Li3SbO4 [I4/mmm] / HSE / computed E_g (direct) 4.099 eV
RuCo4NiIn2 [R-3m] / PET-OMat-S (machine-learned potential) (remark: without LO-TO splitting) / highest phonon wavenumber at q = 0 (without LO–TO splitting) 234 cm^-1
Cu₃Pt [Pm3̄m] / GGA-PBEsol / mean atomic volume 12.4 Å3/atom
C49 HfGe₂, under uniaxial strain of +1% in the [001] direction / CHGNet 0.3.0 (machine-learned potential) / strain energy per atom 0.387 meV/atom / uniaxial stress (tension positive) 0.630 GPa
ZrMnY₂S₆ [R3], -1.6% (101̄0) biaxial strain / r²SCAN / mean atomic volume 22.6 Å3/atom
Ta3CoNi2Si3 [P3m1] / r²SCAN / density of states N(E) averaged over approximately E_F ± 0.2 eV 0.550 states/eV per atom
In₂AgCu₂Pd₃ [R3m], at the lattice parameters of Pd₃Au₂AgIn₂ / HISS / computed band gap 0.00 eV
PbSn₃O₈ [Pm], under biaxial strain of +2% in the (001) plane, other dimensions fixed / CAM-B3LYP / computed E_g (direct) 4.609 eV / median optical transition energy E_med 12.07 eV
Pt₃Se₄Te₂ [Cm], pressure: 3 GPa / rev-vdW-DF2 / density of states N(E) averaged over approximately E_F ± 0.2 eV 0.345 states/eV per atom
NiCo₃Fe [P2₁/m], at the lattice parameters of FeCo₃Pt / r²SCAN / magnetic moment 1.87 μ_B/atom
AuSb₃O₆ [P2/m], pressure: 15 GPa / r2SCANh / computed E_g (direct) 1.572 eV
CaGeTe₂ [Fd3̄m] / GGA-PBEsol / strong-absorption onset (α = 10 μm⁻¹) 1.865 eV / optical reflectance for 589 nm light 49.69 % / index of refraction at 589 nm 5.525 / absorption index k at 589 nm 1.165 / index of refraction at 193 nm 0.576 / absorption index k at 193 nm 1.663
Pt₃Co₄Nb₂ [P3̄m1] / r²SCAN (remark: doubtful: the cell is unstable against strain in DFT) / elastic tensor component C44 57.31 GPa / Poisson's ratio (Voigt–Reuss–Hill average) 0.378 / longitudinal sound speed in the polycrystalline material 4.726 km s⁻¹ / isotropic aggregate V_S 2.092 km s⁻¹ / Debye characteristic temperature from elastic data 291.0 K
Pt₅SSe₈Te [P3m1] / vdW-DF2 / density of states N(E) averaged over approximately E_F ± 0.4 eV 0.266 states/eV per atom
Cd₅SnSeTe₅ [Pm] / GGA-PBEsol / formation energy per atom -0.28 eV atom⁻¹
PbFeBa₂O₆ [Fm3̄m], pressure: 9 GPa / r²SCAN (remark: not the ground state) / magnetic moment 0.40 μ_B/atom
Pd₃TeSSe₄ [P3m1] / vdW-DF-C09 / computed band gap 0.00 eV
PbGe3O8 [C2/m] / BLYP / computed E_g (direct) 0.165 eV
Ba2RuN2 [I4/mmm] / r²SCAN / mean atomic volume 22.7 Å3/atom
SnNi₂Co₂U [Imm2], +2.4% (100) biaxial strain / GGA-PBEsol / longest center-to-vertex distance in the Sn coordination polyhedron 3.024 Å / out-of-plane strain normal to (100) -2.413 %
ScGe₂SbTe₅ [P3m1], +1% (0001) biaxial strain / r2SCAN+rVV10 / computed band gap 0.42 eV
Pd2Fe3Co2 [Cm], on the lattice of Mn2Fe3Co2 / GGA-PBEsol / density of states N(E) averaged over approximately E_F ± 0.2 eV 1.131 states/eV per atom / electron spin polarization in an energy window around E_F -22.87 % / maximum atom-resolved spin moment 2.486 Bohr magnetons
Zn₃MgSeTe₃ [P3m1], at the lattice parameters of MgCd₃SeTe₃ / M06-SX / m_e* 0.12 m_0
RhCu3 [I4/mmm], +2.4% shear strain between [100] and [001] / GGA-PBEsol / density of states N(E) averaged over approximately E_F ± 0.2 eV 0.704 states/eV per atom / mean carrier speed at the Fermi energy 2.187 10⁵ m/s / strain energy per atom 2.169 meV/atom / shear stress τ 2.365 GPa
AgNCO [P2₁/m], pressure: 1.5 GPa / r2SCAN+D3(BJ) / m_e* 1.54 m_0
SbBPAs [R3m] / r2SCAN+rVV10 / density of states N(E) averaged over approximately E_F ± 0.2 eV 0.217 states/eV per atom / mean carrier speed at the Fermi energy 13.49 10⁵ m/s
NiCo₅ [Cmmm], under uniaxial strain of +1.6% in the [100] direction / PBEsol+SOC / computed band gap 0.00 eV
Rb₂HCl [P4/mmm] / DFT-LDA / orientationally averaged effective hole mass (harmonic average) 1.336 m_0 / Voigt–Reuss–Hill shear modulus 8.88 GPa / E_VRH 22.89 GPa / elastic tensor component C11 31.45 GPa / elastic tensor component C12 19.63 GPa
PbAgSeF [P4/nmm] / PET-MAD-S 1.6 (machine-learned potential) / formation energy per atom -1.20 eV atom⁻¹
Zn₂HgMg₂Se₅ [I4̄m2] / r2SCAN+D4 / m_e* 0.15 m_0
C₃₂H₃₀O₈S₂ [P1̄], pressure: 1 GPa / M05-2X / computed band gap 3.28 eV
Ta8Ru3Zn [P4/mmm] / GGA-PBEsol / mean atomic volume 16.2 Å3/atom